crystal & method & thermodynamic supersaturation [eV] \\
\hline
crystal of GaP with beryllium doping of 10^15.3 per cm³, thermally annealed at 550 °C following 600 °C growth at anion share 0.57 under hydrogen at 10^−1 bar & HSE (33% exact exchange) defect and phase energies in mass action & -0.896 \\